Calculated properties

Q: What does PBEsol give for a (001)-oriented surface of LiLaGe2 (Pnma) (5.4-Å-thick slab)?
A: The electron affinity χ is 3.17 eV.

Q: What does HISS give for GdAlF6 (Fm-3m)?
A: The net magnetic moment μ is 0.88 μ_B/atom.

Task: estimate the optB88-vdW result for a (11-20)-oriented surface of Ti2Nb2C3N (R-3m) (7.7-Å-thick slab).
Answer: electronic density of states near the Fermi level (within about 0.2 eV) 0.393 states/eV per atom

Task: estimate the HSE06 result for a (11-20)-oriented surface of Rh3NiGa2 (P-3m1) (6.3-Å-thick slab) (remark: doubtful).
Answer: electronic density of states near the Fermi level (within about 0.2 eV) 0.221 states/eV per atom